compound, method, result
the gas-phase ligand exchange TaI5 + GeH4 → TaHI4 + GeH3I, ωB97X-D3(BJ), length of the newly formed Ta–H bond in the first product 1.72 Å; Mayer bond order between the newly bonded Ta and H atoms in the first product 0.93; Hirshfeld atomic charge of tantalum in product 1 0.34 e; r(Ge–I) for the bond formed in the second product 2.49 Å; Mayer bond order of the new Ge-I bond in the second product 1.04; Hirshfeld charge at the Ge center of the second product 0.27 e
ligand-exchange pathway from TaH₂F₃ + SiH₄ to TaH₃F₂ + SiH₃F in the gas phase, ωB97X-D3(BJ), length of the newly formed Ta–H bond in the first product 1.73 Å; Mayer bond order between the newly bonded Ta and H atoms in the first product 0.96; Hirshfeld atomic charge of tantalum in product 1 0.73 e; r(Si–F) for the bond formed in the second product 1.61 Å; Mayer bond order of the new Si-F bond in the second product 1.06; Hirshfeld charge at the Si center of the second product 0.43 e